Calculated properties

We ran r2SCAN meta-GGA on Sc3CuO in Cmcm and found that its net magnetization is 0.00 Bohr magnetons per atom.
When LaGaO3 in Imma is calculated with HSE06 hybrid DFT, the net magnetization is 0.00 Bohr magnetons per atom.
We ran r2SCAN+rVV10 on Ag3BiSe3 in P-31m and found that its net magnetization is 0.00 Bohr magnetons per atom.
When Co3Pd5 in P4/mmm is calculated with r2SCAN meta-GGA, the net magnetization is 0.94 Bohr magnetons per atom.
We ran r2SCAN meta-GGA on HfCuGe in Pnma and found that its net magnetization is 0.00 Bohr magnetons per atom.
When BaAg7Au8F32 in I422 is calculated with PBE0, the net magnetization is 0.02 Bohr magnetons per atom.
We ran HSE06 hybrid DFT on GaSiTe in R-3m and found that its net magnetization is 0.00 Bohr magnetons per atom.
When Cs3LaV2O8 in P-3m1 is calculated with r2SCAN meta-GGA, the net magnetization is 0.00 Bohr magnetons per atom.
When Cu3GaO6 in C2/m is calculated with r2SCAN meta-GGA, the net magnetization is 0.00 Bohr magnetons per atom.
We ran HSE06 hybrid DFT on dicalcium ruthenate in Pbca and found that its net magnetization is 0.00 Bohr magnetons per atom.
We ran r2SCAN+U on Sr4CaMg4Co3(PO4)8 in P1 (remark: the magnetic order is undecided) and found that its net magnetization is 0.06 Bohr magnetons per atom.
We ran r2SCAN meta-GGA on NaCl-type dysprosium phosphide (remark: 4f moments left out) and found that its net magnetization is 0.00 Bohr magnetons per atom.